First-principles data

[scalar-relativistic Hartree-Fock] free pair of neutral potassium and tellurium atoms, lowest electronic state found, spin-unrestricted (remark: unlike r2SCAN's): net number of unpaired spins (0.25 Å apart) = 3, net number of unpaired spins (0.4 Å apart) = 3, net number of unpaired spins (0.45 Å apart) = 3
[rev-vdW-DF2] CoCp(CO)2 adsorbed on Co/Si-terminated CoSi(100) precovered with 20.5 Co per nm², 1.56 nm² cell (remark: a pose with a barely broken bond is lower; an adsorbed state may be short-lived; it may split as it lands): shortest bond from adsorbate Co to surface Co = 2.35 Å, shortest bond from adsorbate C to surface Co = 1.95 Å, shortest bond from adsorbate O to surface Co = 2.09 Å, longest C-C bond length within the adsorbate = 1.50 Å, longest Co-C bond length within the adsorbate = 2.24 Å, longest C-O bond length within the adsorbate = 1.24 Å
[ωB97M-V/C-PCM//B3LYP-D4] aqueous Si(GeH3)(OH)2-GeH3 + H2F3⁻ reaction (Si–Ge cleavage, SiGe cluster model), 3 further explicit waters, etchant at 1 mol/L, associative path (remark: this method missed its lab check; the change with temperature is unreliable; ωB97M-V's barriers for Ge and SiGe are far above those from measured etch rates): log10 of the Eyring rate per bond in s⁻¹ (80 °C, 1 mol/L of etchant) = 4.3
[r2SCAN+rVV10] bare, unpassivated (110) NiAl, C atom (bonded to O and Ni; one of 2 alike) of intact adsorbed Ni(CO)4, coverage 1.08 per nm² (remark: partly dissociated, with a bond stretched by over 18%; at best metastable, as a reacted form is lower): bond length C-O = 1.14 Å, bond length C-Ni = 1.80 Å, height above the adsorbate-free surface's top heavy atom = 2.9 Å
[scalar-relativistic r2SCAN] free pair of neutral cesium and lutetium atoms, lowest electronic state found: energy of the next electron configuration found above the lowest (0.45 Å apart) = 0.86 eV, energy of the next electron configuration found above the lowest (0.5 Å apart) = 0.14 eV, energy of the next electron configuration found above the lowest (0.6 Å apart) = 0.66 eV, energy of the next electron configuration found above the lowest (0.9 Å apart) = 0.96 eV, energy of the next electron configuration found above the lowest (1.2 Å apart) = 0.48 eV, energy of the next electron configuration found above the lowest (1.3 Å apart) = 0.19 eV
[HSE06 ΔSCF on r2SCAN geometries] 4H-silicon carbide, Cl_C–V_Si pair, 4H polytype, charge -1, on the Si site with 4 C at 1.88 to 1.89 Å and the C site with 4 Si at 1.88 to 1.90 Å, atom: Cl with 3 Si at 2.26 to 2.30 Å, part of the defect (remark: such values missed their lab check, which had only other elements): core-level Cl 2p binding-energy shift (relative to Cl on C's site at charge +3) = -2.21 eV
[r2SCAN+rVV10] lutetium-doped wurtzite AlN (8.33% of cation sites), (0001) film at -1% biaxial strain, one quasi-random Al44Lu4N48 cell: volume per cation site = 21.33 Å³, c/a ratio = 1.614, mean internal parameter u = 0.3809, mean in-plane stress (positive if tensile) = -4.5 GPa
[optB88-vdW//rev-vdW-DF2] cyclo[C(CH(CH3)2)CH2CH2CH(CH3)CH2CH2](ads) on Ru(10-15) (remark: the same calculation in rev-vdW-DF2 missed its lab check): formation energy (against CH4(g) and H2(g)) = 5.35 eV
[BEEF-vdW on rev-vdW-DF2 geometries] hydroxylated α-quartz SiO2(0001) (9.7 geminal silanols/nm²), ordered monolayer of the aminosilane C8H21NSi (O-H* + R-SiMe2(NMe2) → O-SiMe2R* + HNMe2, R = butyl), 2.44 molecules per nm², 2 per cell (remark: not checked against measurements): reaction energy per molecule (from the uncoated surface and the gas, negative if favourable) = -0.79 eV
[transition-state theory on HSE06-D3(BJ)//r2SCAN+rVV10] hydroxylated monoclinic ZrO2(-111), with 4.5 bridging OH per nm², reaction [C4H9S]* + MoCl5 → Cl* + [C4H9S]MoCl4 at a full inhibitor layer of butanethiol (bound by BuSH + OH* → C4H9S* + H2O; 3.0 per nm²), less one molecule per cell,, 1.33 nm² cell, gas at 10 Pa (remark: not checked against measurements; in the adsorbed product the ligand only bridges to the surface; no saddle was found; the products lie above the transition state; with estimated vibrations): log10 of the net rate per site in s⁻¹, ignoring competing reactions (250 °C) = -0.8, log10 of the net rate per site in s⁻¹, ignoring competing reactions (400 °C) = 3.0, log10 of the net rate per site in s⁻¹, ignoring competing reactions (550 °C) = 4.0
[scalar-relativistic PBE0] free pair of neutral nitrogen and molybdenum atoms, lowest electronic state found, head-on collision, by centre-of-mass energy (remark: not checked against measurements): distance of closest approach (at 1000 eV) = 0.4193 Å, distance of closest approach (at 3000 eV) = 0.272 Å
[optB88-vdW//rev-vdW-DF2] the reaction HCOOH* → HCO* + OH* on Mo(110) precovered with 5.3 Cl per nm², 1.12 nm² cell (remark: the same calculation in rev-vdW-DF2 missed its lab check on clean surfaces' barriers; the layer rearranges into a higher form than its reference, and a lower one may exist): activation barrier from the adsorbed reactant = 0.27 eV, reverse activation barrier from the separately adsorbed products = 1.66 eV, energy of the transition state less that on the clean surface, both relative to the gas = 0.71 eV
[r2SCAN] amorphous In-Ga-Zn-O (In:Ga:Zn = 1:3:6), In atom (bonded to 5 O and 1 H; to 5 O without the defect; 1.91 Å from the defect) at interstitial H (charge -1; as H on metal; nearest metals Zn at 1.7 Å, In at 1.9 Å, Zn at 2.8 Å, Zn at 2.9 Å and Zn at 3.2 Å) (remark: not checked against measurements; a learned potential made the glass; usually not the lowest form at this charge; without the cell's charged background, about 0.2 eV higher per unit of positive charge; with the core hole its sign may differ): initial-state In 1s binding-energy shift (relative to its element's mean in the defect-free film) = -0.26 eV, initial-state In 1s binding-energy shift (relative to the same atom without the defect) = -0.24 eV
[PBEsol] otherwise hydrogen-terminated Si(110) surface, band of the antisymmetric Si-H stretch of SiH2 bonded to C and Si (one mode per cell) at the reacting site before the step SiH2CH3* → SiH* + CH4(g) (at two bonded surface atoms (Si-SiH2CH3 and Si-H)), 1.3 nm² cell: mean length of the stretching bonds = 1.501 Å
[scalar-relativistic r2SCAN] free pair of neutral manganese and bismuth atoms, lowest electronic state found: energy of the next electron configuration found above the lowest (1.2 Å apart) = 0.29 eV, energy of the next electron configuration found above the lowest (1.3 Å apart) = 0.18 eV, energy of the next electron configuration found above the lowest (1.4 Å apart) = 0.22 eV, energy of the next electron configuration found above the lowest (1.5 Å apart) = 0.34 eV, energy of the next electron configuration found above the lowest (1.6 Å apart) = 0.35 eV, energy of the next electron configuration found above the lowest (1.8 Å apart) = 0.21 eV
[r2SCAN] Si-doped, O-deficient polar orthorhombic Pca2_1 Hf0.5Zr0.5O2 with Si on 6.25% of cation sites and uncompensated vacancies on 3.12% of O sites, stress-free, one quasi-random Hf15Zr15Si2O62 cell, single domain, axis 1 the long one and 3 along the polarization as counted from fluorite (remark: not checked against measurements; the polar phase is strongly distorted; uncertain, as one strain is very soft; functionals disagree widely): piezoelectric constant d33 = -5.9 pm/V
[LDA] Ruddlesden-Popper Sr3Ti2O7 with 2 Zr for Ti in 2 formula units, lowest arrangement found, stress-free, space group P21, the ideal Ruddlesden-Popper cell's axes a ≤ b (remark: the same calculation in PBEsol on the r2SCAN+rVV10 structure missed its lab check): optical permittivity along a = 4.89, optical permittivity along b = 4.89, optical permittivity along c = 4.77
[r2SCAN ΔSCF] rutile tin dioxide (space group P42/mnm), Ga_Sn, charge -1, atom: O with 1 Ga at 2.01 Å and 2 Sn at 2.03 to 2.05 Å, 2.0 Å from the defect (remark: such values missed their lab check): core-level O 1s binding-energy shift (relative to the perfect crystal) = -0.76 eV, initial-state part of the O 1s shift (relative to the perfect crystal) = -0.74 eV, final-state (screening) part of the O 1s shift (relative to the perfect crystal) = -0.02 eV
[HSE06 (partly with r2SCAN force constants) + T-matrix and Boltzmann transport] β-silicon nitride (space group P63/m), As_Si, charge +1, no free-carrier scattering, 1e20 defects/cm³, averaged over directions (remark: the same calculation in r2SCAN missed its lab check on dopants that give free carriers; the defect's scattering is probably a little low; this method makes the pure crystal's conductivity far too high): added thermal resistivity at 300 K = 3.8 m K/kW
[transition-state theory on rev-vdW-DF2//r2SCAN+rVV10] a-Al2O3 with an OH site density of 7.2 sites/nm², reaction [C6H13S]* + MoO2Cl2 → Cl* + [C6H13S]MoO2Cl at a full inhibitor layer of hexanethiol (bound by HexSH + OH* → C6H13S* + H2O; 4.5 per nm²), 1.11 nm² cell, gas at 10 Pa (remark: not checked against measurements; from a constrained structure, not a true saddle; one patch of a glass that a learned potential made; the slab has a lower form; with estimated vibrations): Arrhenius activation energy of the reaction from the adsorbed state (400 °C) = 0.37 eV, log10 of the rate constant of the reaction from the adsorbed state in s⁻¹ (400 °C) = 10.4, log10 of the reverse rate constant in s⁻¹ (400 °C) = 11.0, log10 of the reaction probability per collision (400 °C) = -5.6
[r2SCAN+rVV10//rev-vdW-DF2] dissociation of adsorbed CH3Cl into CH3* and Cl* on Al-terminated Al3Ta(110) (remark: not checked against measurements): reaction energy (each species adsorbed separately) = -1.82 eV
[ωB97M(2)//PBE0-D3(BJ)] gas-phase reaction Bi(NEt2)3 → BiH(NEt2)2 + EtN=CHMe (remark: not checked against measurements): reaction enthalpy at 298 K = 81.5 kJ/mol
[ωB97M-V/SMD//B3LYP-D4 with 12 explicit outer waters] acid dissociation [TaF3(OH)2(H2O)] ⇌ [TaOF3(OH)(H2O)]⁻ + H⁺ in water (remark: this method missed its lab check; the method's mean absolute error on like measurements is 1.6 log units): pKa at 25 °C = 0.3, standard Gibbs energy of reaction at 25 °C = 1.6 kJ/mol
[RPBE//r2SCAN+rVV10] initially bare Cu(100), after adsorbing 1.0 Br per nm², reaction Br(g) → Br(surface), 1.01 nm² cell (remark: r2SCAN+rVV10 missed its lab check): mean reaction energy (from zero up to this coverage) = -2.63 eV
[rev-vdW-DF2//r2SCAN+rVV10] HBr adsorption on fluorinated monoclinic HfO2(001), bridging F coverage 7.6 nm⁻², coverage 0.95 per nm², reacted: split into Br (on Hf) and H (on O), 1 Br-H bond opened (remark: not checked against measurements; one of several forms of this termination; the surface is metastable, as it has a lower form; other products may be lower): reactive adsorption energy from the gas (negative if exothermic) = -1.17 eV
[HSE06 on r2SCAN geometries (VASP)] Ge (space group Fd-3m), interstitial Na at the intrinsic stacking fault on (111), charge +1, relative to its lowest site in the bulk (remark: not checked against measurements): site energy (1.6 Å from the fault's middle, beside 6 Ge) = -0.550 eV
[r2SCAN] amorphous In-Ga-Zn-O (In:Ga:Zn = 3:1:1), O atom (bonded to 1 In, 1 Ga and 2 Zn at 1.91 to 2.32 Å), defect-free, quenched sample 2 (remark: such values missed their lab check; a learned potential made the glass): quadrupole coupling C_Q of ¹⁷O = -2.92 MHz, field-gradient asymmetry η = 0.84
[ωB97M-V/SMD//B3LYP-D4 with 12 explicit outer waters] the aqueous equilibrium [Sb(OH)3] + Cl⁻ + H⁺ ⇌ [SbCl(OH)2] + H2O (remark: not checked against measurements, and ωB97M-V/SMD's mean absolute error on binding constants is 1.8 log units): log10 of the equilibrium constant at 25 °C = -0.2, standard Gibbs energy of reaction at 25 °C = 1.0 kJ/mol
[r2SCAN] underdense amorphous InGaZnO4 of density 5.24 g/cm³, In atom (bonded to 5 O; 3.45 Å from the defect) at interstitial H (charge -1; as H on metal; nearest metals Ga at 1.6 Å, Zn at 3.1 Å, Zn at 3.2 Å, Ga at 3.2 Å and Zn at 3.3 Å) (remark: such values missed their lab check, which had only other elements; a learned potential made the glass; usually not the lowest form at this charge): quadrupole coupling C_Q of ¹¹⁵In = 238 MHz, field-gradient asymmetry η = 0.69
[r2SCAN+rVV10] Re(0001) with 1.0 Cl per nm² on its terrace, etch step *ReCl2 + *Cl → ReCl3(g) (the Re is an adatom, and takes Cl from the terrace), 1.05 nm² cell (remark: not checked against measurements; a higher saddle may lie on the way): activation barrier = 1.15 eV, reverse barrier (from the adsorbed products) = 0.10 eV
[CCSD(T)//ωB97X-D3(BJ)] gas-phase dissociation SiF(OMe) → Si(OMe) + F (remark: not checked against measurements): bond dissociation energy at 0 K = 6.52 eV
[LDA on rescaled PBEsol geometries] W (space group Im-3m), step along [001] on the (110) surface, unreconstructed, one layer high (remark: the same calculation in r2SCAN+rVV10 missed its lab check): ratio of step energies (this one's per length to that of the step along [1-11]) = 1.41, step formation energy per length (extrapolated to an isolated step from terraces 4.5 to 13.4 Å wide) = 302.1 meV/Å